Calculated properties

wurtzite GaN with In on 8.33% of the cation sites, (0001) film at 0% biaxial strain, one quasi-random Ga44In4N48 cell, uniform polarization reversal through the layered hexagonal structure | r²SCAN (remark: the same calculation in r2SCAN+rVV10 missed its lab check; real films switch at far lower fields) | intrinsic switching field from the maximum slope of the energy path, forward 44.8 MV/cm | intrinsic coercive field from the maximum slope of the switching path, backward 44.8 MV/cm
Si (silicon), Sb–Te complex (Sb_Si–Te_Si), net magnetization 0 μB (q = +3), 1 μB (q = +2) | r²SCAN (remark: the pair isn't bound at some charges; one charge would lose its carrier to a band; such values missed their lab check) | Franck–Condon shift dFC in charge state +3, from the geometry of charge state +2 0.18 eV | Huang–Rhys S of the final charge state +3 after a vertical transition at the geometry of charge state +2 12 | energy of the effective phonon mode at charge +3, 1D configuration coordinate for the +3/+2 transition 15 meV | Franck–Condon shift dFC in charge state +2, from the geometry of charge state +3 0.13 eV | Huang–Rhys S of the final charge state +2 after a vertical transition at the geometry of charge state +3 12 | energy of the effective phonon mode at charge +2, 1D configuration coordinate for the +3/+2 transition 11 meV
Ge (germanium), Sb–vacancy complex (Sb_Ge–Va_Ge), at the measured lattice, charge 0, spin 1/2, about Cs symmetry, nucleus: Ge with 4 Ge at 2.45 to 2.47 Å, 2.47 Å from the atom with the most spin | DD-PBE0 on HSE06 geometries (remark: the isotropic part lacks core polarization) | isotropic ⁷³Ge hyperfine constant -6.03 MHz | anisotropic ⁷³Ge hyperfine coupling constant b (A∥ = a + 2b) -1.58 MHz
Al2O3/Ga-terminated GaAs(001), added Mg atom (bonded to 3 O at 1.95 to 2.08 Å and 1 As at 2.50 Å; at the interface) at a Ga dangling bond (backed by two As and one O) with Mg in place of the Ga (charge 0; at the interface) in a stack | HSE06 ΔSCF (remark: atoms' shifts narrowly missed their lab check; one small model of the interface; includes a wider rearrangement of the stack; atoms move off their sites; the defect has rebonded away from its first site) | Mg 2p BE referenced to the GaAs VBM (calibrated to a single experimental peak) 49.48 eV
Si3N4 on the polar faces of Al0.25Ga0.75N, N vacancy (charge +1; 3.3 Å into the Al0.25Ga0.75N from the interface at the N face (000-1) of Al0.25Ga0.75N; nearest its centre are Ga at 1.8 Å, Ga at 1.9 Å and Ga at 2.1 Å) in a stack | PBEsol on HSE06 geometries (remark: atoms' shifts narrowly missed their lab check; one small model of the interface) | defect-induced N 1s core-level binding energy shift (initial-state approximation, mean of 2 atoms at 3.1 Å from the defect centre, lower-valued of 2 groups there) 0.45 eV | defect-induced ΔEB(N 1s) (initial state, one atom 3.1 Å from the defect center, higher of 2 distinct values there) 0.51 eV | defect-induced N 1s core-level binding energy shift (initial-state approximation, mean of 2 atoms at 3.2 Å from the defect centre, lower-valued of 2 groups there) 0.37 eV | defect-induced N 1s core-level binding energy shift (initial-state approximation, mean of 2 atoms at 3.2 Å from the defect centre, higher-valued of 2 groups there) 0.43 eV | average initial-state N 1s BE shift due to the defect for 3 atoms 3.3 Å from its center 0.49 eV | defect-induced initial-state Ga 2p CLS of a single atom at 3.3 Å from the centre of the defect 0.29 eV
a 3-atom Fe cluster on bare GaAs(110), unreacted with the surface | r2SCAN+rVV10 (remark: this method missed its lab check; an atom lies within the surface; rests on an intact structure that is metastable against reacting with the surface; its magnetic state differs between methods) | energy of the heaped or upright form relative to the flat-lying form -0.45 eV
diffusion of the pair of substitutional Cl and a vacancy on Ru sites along the Σ9 (221)[1-10] symmetric tilt grain boundary in CsCl-type RuAl | RPBE (remark: not checked against measurements) | [1-10] migration barrier 2.71 eV | [11-4] migration barrier 4.06 eV | excess migration barrier over bulk for the easiest direction 0.56 eV | migration barrier in the easiest direction minus the bulk's, plus the segregation energy -2.15 eV
O-covered Mo(110) (0.50 ML, threefold sites, 2×1), N atom (in C4H10N; bonded to 2 C, and to 2 Mo of the surface) of reacted Hf(NEt2)4 (split into C12H30HfN3 (on O) and C4H10N (on Mo)), coverage = 0.55/nm2 | r2SCAN on r2SCAN+rVV10 geometries (remark: other products may be lower) | ground-state partial charge on N from Bader analysis -1.18 e | final-state Bader charge of N, including the core-hole charge -1.17 e | Bader electron gain ΔN of the adsorbate in response to core ionization (overestimates the transferred charge) 0.62
vacant O site at the 180° domain wall lying in the (010) plane of the polar o-phase (Pca2₁) of HfO2, with the tetragonal pattern reversed and the polar layers in register, which is locally Pbca, at -2% biaxial strain across the polar axis, charge 0, defect at (0.25, 0.75, 0.25) of the non-polar parent's cell, 3-fold O site, one defect per 52 Å² of wall | r2SCAN on r2SCAN+rVV10 geometries (remark: not checked against measurements) | trapping energy of the defect at the domain wall, positive if attractive 0.018 eV | absolute domain-to-domain energy difference of the defect 0.000 eV
F⁻-induced Si–C bond scission in Si(OH)3–CH3 (low-k SiCOH cluster model) in aqueous solution, 1 explicit waters beyond the reactants, c(etchant) = 1 mol/L, associative | r2SCAN-D4/SMD//B3LYP-D4 (remark: this method missed its lab check; B3LYP-D4 and ωB97M-V disagree, so the saddle may be misplaced; with so few waters the barrier may be far off) | largest free energy barrier at 25 °C measured from the reactants or any preceding minimum 130.3 kJ mol⁻¹ | log₁₀(k_TST/s⁻¹) per bond (25 °C, [etchant] = 1 M) -10.0
second transition state in the aqueous cleavage of the Si-H bond of SiH(NH2)2-H (a cluster model of hydrogen-rich nitride or polysilazane) by HF, 3 further explicit waters, etchant at 1 mol/L, associative path; at this point: Si-O forms and 2 H transfers | ωB97M-V/SMD//B3LYP-D4 | WBI(Si–H_leaving) 0.87 | intrinsic atomic orbital (IAO) charge on the Si center 1.31 e | IAO charge q(H) of the leaving atom -0.21 e | Wiberg bond order (WBO) of the forming silicon–oxygen bond 0.10
NbB2 (niobium diboride) in #191, interstitial Pt diffusion | r²SCAN | m_Pt, lowest-energy state 0 Bohr magnetons | relaxation volume Ω_rel of the lowest-energy state 25.6 Å^3 | shortest Pt–B interatomic distance in the most stable configuration 2.02 angstrom
low-density a-InGaZnO4 (ρ = 5.53 g/cm³), O atom (neighbours Ga at 1.83 Å (which has 5 O), In at 2.12 Å (6 O), In at 2.13 Å (5 O)), sample 6, generated by quenching, no defect introduced, smeared by 1 eV, energy axis anchored to the peak position measured for ZnO | r2SCAN with half a core hole (remark: not checked against measurements; a learned potential made the glass) | O K-edge absorption cross section at the 1st of 3 peaks 1.14 Mb | oxygen K-edge photoabsorption cross section at peak 2 of 3 0.94 Mb | O K-edge absorption cross section at the 3rd of 3 peaks 0.75 Mb
4H-silicon carbide in #186, Si–F complex (Si_C–F_i), C_h site, net magnetic moment 0 μB at q = +1 and 1 μB at q = 0, not the lowest-energy form but a metastable one at q = +1 | r²SCAN (remark: one charge is never the lowest (negative U); one vibration describes it poorly; from an extrapolated curve; such values missed their lab check) | Huang–Rhys S of the final charge state 0 after a vertical transition at the geometry of charge state +1 48
CH2CHCH2 adsorbed on Ni-terminated δ-Ni2Si(100) (axes b < a < c) precovered with 11.5 Si per nm², cell cross-section 1.05 nm^2 | rev-vdW-DF2 (remark: the surface itself rearranges) | net Bader charge of the adsorbate -1.71 e | work function shift upon adsorption -0.34 eV | highest adsorbate normal-mode frequency (harmonic approximation) 2954 1/cm
IrCl3 adsorbed on Ir(111) with a precoverage of 4.8 C2H5 nm⁻², cell cross-section 1.03 nm^2 | rev-vdW-DF2 | shortest Ir(adsorbate)–Ir(surface) bond length 2.59 angstrom | d(Cl_ads–Ir_surf), shortest 2.37 angstrom | r_max(Ir–Cl), adsorbate-internal bonds 2.32 angstrom